When cubic Ge6 Rh7 Y4 (Im-3m) is calculated with r²SCAN, the Ge 4p orbital occupancy per atom is 2.8 and the occupied Ge 4p band centre relative to E_F is -3.23 eV.

We ran r²SCAN on tetragonal Hf1 In1 Pt6 (P4/mmm) and found that its free-carrier plasma frequency is 3.52 eV, its root-mean-square Fermi velocity is 3.89 ×10⁵ m/s, its ρ·λ is 17.4 ×10⁻¹⁶ Ω m², its ω_p,min is 3.38 eV, its maximum plasma energy ħω_p is 3.59 eV and its resistivity–mean free path product along the best axis is 17.1 ×10⁻¹⁶ Ω m².

When monoclinic Ag1 O7 P2 Pd1 (C2) is calculated with r²SCAN, the maximum sphere-projected spin moment is 1.12 μB.

We ran r²SCAN on hexagonal Co3 Cu1 Zr2 (P63/mmc) and found that its Re ε_r at 633 nm wavelength is -7.0 and its ε″(633 nm) is 30.